[mBEEF] tetragonal Ni4MnFe3 [I4/mmm] (remark: doubtful: it includes the strain energy of another functional's geometry): ΔE_mix vs. P4/mmm NiFe and P4/mmm NiMn = 72.23 meV/atom